Simulation summary

thermal ALD of RuSi on Ru/Si-terminated CsCl-type RuSi(110) from RuCl4, then Si3H8, doses: 10 Pa for 2 s then 100 Pa for 10 s, with 5 s purges / a mean-field microkinetic model on r2SCAN+rVV10//rev-vdW-DF2 (worse than guessing on published processes) (remark: this model missed its lab check; growth from the precursor alone may be false; some by-products' volatility is assumed; the precursor may be bound too weakly, as this method favours another spin; self-limited growth, off the film's composition; the amount may depend on the film's assumed reach) / net Ru gain per ALD cycle at a substrate temperature of 300 °C: 10 atoms/nm² / net Si gain per ALD cycle at a substrate temperature of 300 °C: 15 atoms/nm²
thermal ALD of Ru on Ru(0001) from Ru(acac)2(CO)2, then CH3OH, doses: 10 Pa for 2 s then 100 Pa for 10 s, with 5 s purges, acac: acetylacetonate / a mean-field microkinetic model on r2SCAN+rVV10//rev-vdW-DF2 (worse than guessing on published processes) (remark: this model missed its lab check; the model has no sink for the precursor's carbon, so any that stays limits growth; no growth of Ru, with solid C favoured; that may be false, as this functional puts deposition too far uphill) / net Ru gain per ALD cycle at a substrate temperature of 100 °C: 0.00 atoms/nm² / net Ru gain per ALD cycle at a substrate temperature of 200 °C: 0.00 atoms/nm² / net Ru gain per ALD cycle at a substrate temperature of 300 °C: 0.00 atoms/nm² / net Ru gain per ALD cycle at a substrate temperature of 400 °C: 0.00 atoms/nm²